DFT results

Crystal; Case; Method; Remark; Result
amorphous ternary oxide containing indium and zinc in a mole ratio of 2 to 1; "In atom (bonded to 5 O; 2.60 Å from the defect) at interstitial H (charge -1; as a hydroxyl; nearest metals Zn at 2.5 Å, Zn at 2.6 Å, In at 2.6 Å, In at 2.6 Å and In at 2.8 Å)"; LAK on r2SCAN geometries; "such values missed their lab check, which had only other elements; a learned potential made the glass; it may ionize in a larger cell; metals trap two of the electrons, and in HSE06 such forms are almost never as stable as charge +1; includes a lasting rearrangement of the glass"; ¹¹⁵In quadrupolar coupling constant C_Q 111 MHz
uncovered (0001) face of ruthenium; "band of the skeletal bend at B bonded to two F and Ru (the higher in wavenumber of 2 such; one mode per cell) at the reacting site before the step F* + BF2* → BF3 (earlier: BF3 dissociates at its bond to F), 1.0 nm² supercell"; rev-vdW-DF2; not checked against measurements; infrared intensity per cell for polarization perpendicular to the surface 11 km/mol
TiN (titanium nitride); Sn–vacancy complex (Sn_Ti–V_Ti), ground-state configuration along the migration path; PBEsol; "a rival form or path lies close; not checked against measurements"; defect relaxation volume 3.6 Å^3
α-cristobalite SiO2(101) at a single-silanol coverage of 4.9 groups/nm²; etch step (*O)3Si(OCH3) + H2O(g) → (*O)2Si(OCH3)(OH) + *OH (H2O breaking the Si-O back bond), 1.63 nm² supercell; HSE06-D3(BJ)//r2SCAN+rVV10 with a ωB97M-V cluster correction; r2SCAN+rVV10 missed its lab check on barriers; "activation barrier relative to the adsorbed reactants 1.88 eV; energy of the transition state with respect to the infinitely separated reactants 1.22 eV; back-reaction barrier 0.56 eV"